DFT results

We ran r²SCAN on the (112) surface of CaCu6In6 in Immm and found that its γ_surf is 1.0 J/m².
When PbAl2O5 in Cmcm is calculated with r²SCANh, the magnetic moment per atom is 0.0 μ_B/atom.
When Ti2InC MAX phase is calculated with r²SCAN, from the optical spectrum, the conduction-electron plasma energy is 3.62 eV.
When Ho2Ir2Si in C2/c is calculated with r²SCAN (remark: 4f moments left out), the magnetic moment per atom is 0.0 μ_B/atom.
We ran r²SCAN on Ag7Au2 in P-31m and found that its density is 12.24 g/cm³, its formation energy with respect to competing phases is 14 meV/atom, its cohesive energy is 3.03 eV/atom and its DOS at EF is 0.26 per eV per atom.
When ScFeAl in Amm2 is calculated with r²SCAN, from the optical spectrum, the conduction-electron plasma energy is 2.40 eV.
We ran r²SCAN on the (001) surface of Sr2CaTeO6 in P21/c and found that its γ_surf is 1.2 J/m².
We ran r²SCAN on YBi3O6 in R-3 and found that its density is 7.79 g/cm³, its formation energy with respect to competing phases is 88 meV/atom and its cohesive energy is 4.66 eV/atom.
When Hg3BeS4 in I-42m (temperature: 300, mass of: Hg, mass: 112.4) is calculated with Boltzmann equation in the hybrid HSE06, with Hg's mass set to 112.4, the relative coherence contribution to the lattice thermal conductivity at 300 K (BTE, HSE06, mass of one element modified) is 12.29 %, the four-phonon scattering fraction for heat-carrying phonons at 300 K (BTE, HSE06, one element's mass changed) is 28.4 %, the MFP above which phonons carry half of the heat at 300 K (HSE06 Boltzmann transport, mass of one element altered) is 61.6 nm, the HSE06 phonon BTE thermal conductivity in the a direction at 300 K with a modified mass for one atomic species is 1.56 W/m-K, the BTE-calculated LTC along the b axis at 300 K using the HSE06 hybrid functional with one element assigned a different mass is 1.56 W/m-K and the κ_lat,c (300 K, BTE, HSE06, mass substitution on one element) is 1.44 W/m-K.
When beta-NaFeO2-type cadmium germanium nitride is calculated with evGW0 from r²SCAN, the minimum direct band gap (evGW0) is 2.44 eV.
We ran GGA-PBEsol on ScVSi in P4/nmm and found that its density is 4.25 g/cm³, its formation energy with respect to competing phases is 23 meV/atom and its DOS at EF is 0.99 per eV per atom.
We ran r²SCAN+rVV10 on the (110) surface of AgHg2BSe4 in I-4 and found that its γ_surf is 0.5 J/m².
We ran r²SCAN on Ti4MoC5 in P63/mmc and found that its formation energy from the elements is -0.8 eV/atom.
We ran r²SCAN+rVV10 on ordered Mg0.25Hg0.25Zn0.5Se in I-42m and found that its density is 5.62 g/cm³, its formation energy with respect to competing phases is 29 meV/atom and its cohesive energy is 2.91 eV/atom.
We ran r²SCANh on Y2ZnO4 in Fd-3m and found that its calculated smallest direct band-gap energy Eg,dir is 4.08 eV, its calculated electronic band gap Eg with SOC included is 4.07 eV, its density is 5.16 g/cm³ and its formation energy with respect to competing phases is 197 meV/atom.
When MnCo3Ge2 in P-3m1 is calculated with r²SCAN, the fully quasi-harmonic mean linear thermal expansivity at T = 300 K computed with r2SCAN is 14.1 ppm/°C and the degree of cancellation of the positive thermal expansivity contribution by negative-γ phonon modes at T = 300 K (r2SCAN meta-GGA) is 0.00 %.